CFO* → CO* + F* on Rh(100); optB88-vdW//rev-vdW-DF2 (remark: not checked against measurements); ΔE_rxn (species adsorbed separately): -0.83 eV
the reaction Sc(CH3C(O)CHC(CH2)O)(acac)2* → Sc(acac)2* + CH3C(O)CHC(CH2)O* on Sc/Si-terminated ScSi(010) (axes c < a < b), acac: acetylacetonate; rev-vdW-DF2 (remark: this method puts whole depositions too far uphill); ΔE_rxn (species adsorbed separately): -0.99 eV
bond scission in SiBr₃* yielding SiBr₂* + Br* on Si-terminated HfSi(210) (axes chosen so that b < c < a); optB88-vdW//rev-vdW-DF2 (remark: not checked against measurements); ΔE_rxn (species adsorbed separately): -0.42 eV
the reaction Si3H8* → SiH3SiHSiH3* + H* on Si-terminated CoSi2(111) precovered with 3.6 CO per nm², 1.12 nm² cell; RPBE//rev-vdW-DF2 (remark: not checked against measurements; an adsorbed state may be short-lived); ΔE_rxn (species adsorbed separately): -0.23 eV
InGaZnO₄ in non-crystalline form, reaction Ga-O + HCl → Ga-Cl + H-O of one molecule with one Ga-O bond, at a typical 1.87 Å Ga–O bond (attacked Ga with CN = 5 to O, leaving O bound to 1 Ga + 2 Zn + 1 In, angles 103°, 106° and 131° to the bond); rev-vdW-DF2 on r²SCAN+rVV10 geometries (remark: the same calculation in r2SCAN+rVV10 missed its lab check on reaction energies; a learned potential made the glass; other bonds change too; the search is unsure in glasses with a metal; the molecule falls apart with no barrier; the attacked bond doesn't fully break); product-state energy with the free molecule plus empty glass as the zero of energy (negative = more stable): 1.75 eV
SiBr₄(ads) → SiBr₃(ads) + Br(ads) on Si-terminated Mo₅Si₃(110); r²SCAN+rVV10//rev-vdW-DF2 (remark: not checked against measurements); ΔE_rxn (species adsorbed separately): -1.76 eV
β-Si₃N₄(0001) with respective NH₂ and NH surface densities of 6.0 and 6.0 nm⁻², reaction N-H* + SiMe2Cl2 → N-SiMe2Cl* + HCl (first ligand exchange), in-plane supercell area of 1.50 nm²; HSE06-D3(BJ)//r²SCAN+rVV10 with a ωB97M-V cluster correction (remark: not checked against measurements; other bonds change too); reaction energy from separated reactants to separated products: -0.10 eV; energy of the adsorbed products relative to the separated reactants, prior to desorption: -1.09 eV; ΔE_des (gaseous product): 0.99 eV
Si(100) 2×1 with both atoms of every dimer bearing one Cl, etch step Cl(g) → Cl (on its neighbour Si), with the surface's Si-Si parted (the first reaction of Cl• near the Si-Si dimer bond of (*O)(*Si)(*SiCl)SiCl; O inserted in one of its back bonds), surface area of 1.18 nm² per cell; HSE06-D3(BJ)//r²SCAN+rVV10 with a CCSD(T) cluster correction (remark: not checked against measurements; without the halogen atom's spin-orbit coupling); reaction energy relative to the separated reactants: -1.20 eV
hydroxylated rutile-phase SnO₂(110) bearing 4.7 terminal and 4.7 bridging OH groups per nm², reaction O-H* + O-SnCl3* → (O)2SnCl2* + HCl (later ligand exchange; following O-H* + SnCl4 → O-SnCl3* + HCl; the grafted Sn is bonded to one O and one OH of the surface), A = 1.29 nm² per surface cell; rev-vdW-DF2//r²SCAN+rVV10 (remark: not checked against measurements; sensitive to the slab's thickness); reaction energy to the separated products: 1.12 eV; reaction energy to the adsorbed products, before desorption: 0.68 eV; energy required to desorb the gaseous product: 0.44 eV
hydroxylated bixbyite Y2O3(111), with 3.1 bridging OH per nm², reaction O-H* + TiCl4 → O-TiCl3* + HCl (first ligand exchange), 1.94 nm² cell; r²SCAN+rVV10 (remark: not checked against measurements; other bonds change too); reaction energy from separated reactants to separated products: -2.01 eV; energy required to desorb the gaseous product: 0.38 eV
hydrogen-passivated silicon (111) surface, reaction Cl(g) + H* → HCl(g) (abstraction by a radical) at a surface Si atom, in-plane supercell area of 1.15 nm²; HSE06-D3(BJ)//r²SCAN+rVV10 (remark: not checked against measurements; other bonds change too); reaction energy from separated reactants to separated products: -1.13 eV; energy of the adsorbed products relative to the separated reactants, prior to desorption: -1.37 eV; ΔE_des (gaseous product): 0.24 eV
the reaction Al(C2H5)2I* → Al(C2H5)2* + I* on Al/Cu-terminated θ-CuAl2(101); RPBE//rev-vdW-DF2 (remark: this method puts whole depositions too far uphill; a bond is so stretched that an adsorbate may be little more than its pieces); ΔE_rxn (species adsorbed separately): -0.01 eV
otherwise bare AlSb(110), reaction C2H5* + H* → C2H6(g) (recombinative desorption) at two bonded surface atoms (Al-C2H5 and Sb-H), A = 1.61 nm² per surface cell; rev-vdW-DF2//r²SCAN+rVV10 (remark: not checked against measurements); reaction energy to the separated products: -0.19 eV; reaction energy to the adsorbed products, before desorption: -0.41 eV; energy required to desorb the gaseous product: 0.22 eV
NiCl₂* + H* → NiCl* + HCl* step on the (111) surface of NiSi, Ni/Si-terminated and precovered with 2.6 H per nm², in-plane cell area 1.16 nm²; rev-vdW-DF2 (remark: this method puts whole depositions too far uphill; the layer rearranges into a higher form than its reference, and a lower one may exist; it may split as it lands); ΔE_rxn (species adsorbed separately): 0.98 eV
hydroxylated (101) surface of α-cristobalite SiO₂, 4.9 OH nm⁻², all single silanols, reaction O-SiH2I* + OH → O-SiH2(OH)* + I (ligand's substitution by a radical; following O-H* + SiH2I2 → O-SiH2I* + HI; the grafted Si is bonded to one O of the surface), A = 1.63 nm² per surface cell; rev-vdW-DF2//r²SCAN+rVV10 (remark: not checked against measurements; the products apart lie too high, without the free I atom's spin-orbit coupling); reaction energy from separated reactants to separated products: -2.18 eV; energy required to desorb the gaseous product: 0.23 eV
the reaction Hf(NH3)CpCl* → Hf(NH2)CpCl* + H* on Hf/N-terminated HfN(100); optB88-vdW//rev-vdW-DF2 (remark: this method puts whole depositions too far uphill); ΔE_rxn (species adsorbed separately): -1.81 eV
AlHF₂(ads) → AlHF(ads) + F(ads) on Al-terminated NiAl(100); r²SCAN+rVV10//rev-vdW-DF2 (remark: this method puts whole depositions too far uphill); ΔE_rxn (species adsorbed separately): 0.00 eV
reaction Ru(C6H6)(chd)* + O* → Ru(cyclo[CH2CHCHCHCHCH])(C6H6)* + OH* on Ru(10-11), chd: 1,3-cyclohexadiene; rev-vdW-DF2 (remark: this method puts whole depositions too far uphill; an adsorbate's ring lies on the surface, and has nearly left its metal); ΔE_rxn (species adsorbed separately): -2.98 eV
H₂O₂(ads) → OOH(ads) + H(ads) on Mo(110) at a N(CH₃)₂ precoverage of 4.5 nm⁻², in-plane cell area 1.12 nm²; r²SCAN+rVV10//rev-vdW-DF2 (remark: not checked against measurements); ΔE_rxn (species adsorbed separately): -0.37 eV
Pd(111) + 3.8 Br nm⁻² (terrace), etch step *PdBr + *Br → PdBr2(g) (the Pd is an adatom, and takes Br from the terrace), surface area of 1.05 nm² per cell; r²SCAN+rVV10 (remark: not checked against measurements; r2SCAN+rVV10's magnetism here may be an artefact); reaction energy to the adsorbed products, before desorption: -0.40 eV; reaction energy to the adsorbed product in its lowest form found: -0.53 eV
otherwise H-covered Ge(001)-2×1, reaction Si2Cl6(g) → SiCl3* + SiCl3* (dissociative adsorption) at the two atoms of one dimer (bare Ge and bare Ge), 2.56 nm² cell; rev-vdW-DF2//r²SCAN+rVV10 (remark: not checked against measurements; other bonds change too); reaction energy from separated reactants to product: -1.99 eV
reaction SiH2Cl2* → SiHCl2* + H* on Si-terminated IrSi(011) (axes b < a < c) precovered with 4.4 PF3 per nm², in-plane cell area 1.57 nm²; RPBE//rev-vdW-DF2 (remark: not checked against measurements); ΔE_rxn (species adsorbed separately): 0.95 eV
decomposition of SiHI₂* into SiI₂* and H* over the Mo/Si-terminated (110) facet of MoSi₂ in its tetragonal phase; r²SCAN+rVV10//rev-vdW-DF2 (remark: not checked against measurements); ΔE_rxn (species adsorbed separately): 0.37 eV
Hf₂Si₂O₅N₂ in non-crystalline form, reaction Hf-O + H2 → Hf-H + H-O of one molecule with one Hf-O bond, local environment of one bond selected as typical: 2.33 Å long, 5 O and 2 N on the attacked Hf, 1 Si and 2 Hf on the outgoing O, whose other bonds lie at 87° and 108° to it; r²SCAN+rVV10 (remark: this method missed its lab check on reaction energies; a learned potential made the glass; other bonds change too; the search is unsure in glasses with a metal; the attacked bond doesn't fully break); product-state energy with the free molecule plus empty glass as the zero of energy (negative = more stable): 1.13 eV
the reaction AlClI2* → AlI2* + Cl* on Al/Cu-terminated η2-CuAl(001) (axes b < c < a); optB88-vdW//rev-vdW-DF2 (remark: this method puts whole depositions too far uphill); ΔE_rxn (species adsorbed separately): 0.07 eV
elementary step Pt(CH₃)F₅* + H* → PtF₅* + CH₄* on Pt(111); optB88-vdW//rev-vdW-DF2 (remark: this method puts whole depositions too far uphill); ΔE_rxn (species adsorbed separately): 0.12 eV
bare rutile TiO₂(110), reaction H2 → H* + H* (dissociative adsorption), A = 1.15 nm² per surface cell; rev-vdW-DF2//r²SCAN+rVV10 (remark: not checked against measurements; a product with both H on O may be much lower; sensitive to the slab's thickness); reaction energy from separated reactants to product: 0.44 eV
the reaction cyclo[CCHCHCHCH]* → cyclo[CCCHCHCH]* + H* on Si/Ti-terminated C54-TiSi2(131) (axes a < b < c); r²SCAN+rVV10//rev-vdW-DF2 (remark: not checked against measurements); ΔE_rxn (species adsorbed separately): 0.01 eV
the reaction BH* → B* + H* on Ir(100); r²SCAN+rVV10//rev-vdW-DF2 (remark: not checked against measurements); ΔE_rxn (species adsorbed separately): -0.60 eV
AlN (101̄0) facet with one Al–NH₂ bond per top Al and one N–H bond per top N, reaction N-H* + AlH3(NMe3) → N-AlH2(NMe3)* + H2 (first ligand exchange), in-plane supercell area of 0.93 nm²; r²SCAN+rVV10 (remark: not checked against measurements; other bonds change too); reaction energy from separated reactants to separated products: -1.79 eV; energy of the adsorbed products relative to the separated reactants, prior to desorption: -1.84 eV; ΔE_des (gaseous product): 0.06 eV
Y₂Si₂O₇ in non-crystalline form, reaction Si-O + HF → Si-F + H-O of one molecule with one Si-O bond, at one 1.64 Å bond chosen for a low-energy saddle point, where the Si under attack has 4 O neighbours and the leaving O has 1 Si and 2 Y, its other bonds lying at 106° and 147° to this one; PBE0-D3(BJ) on r²SCAN+rVV10 geometries (remark: the same calculation in r2SCAN+rVV10 missed its lab check on reaction energies; a learned potential made the glass; other bonds change too; the search is unsure in glasses with a metal; the molecule splits at another bond first); product-state energy with the free molecule plus empty glass as the zero of energy (negative = more stable): -0.36 eV
LaF₃ surface with (0001) orientation, ligand transfer F* + SiF2Cl2 → Cl* + SiF3Cl, which hands Cl to a top La atom (originally bonded to 9 F), surface area of 1.33 nm² per cell; ωB97M-V//r²SCAN+rVV10 (remark: not checked against measurements; other bonds change too); reaction energy from the most strongly bound state found to the separated products: 0.86 eV